DFT results

formula & symmetry & case & functional & mode kinetic energy fraction on the defect H & mode kinetic energy fraction on the defect O & displacement angle θ relative to ⟨100⟩ (defect H) [degrees] \\
\hline
zinc-blende GaP & F-43m & O on P's site next to interstitial H, charge +2, Cs symmetry, local vibrational mode: the 3rd highest of 4, a bend or wag of H across its bond to O & r2SCAN & 0.85 & 0.13 & 7 \\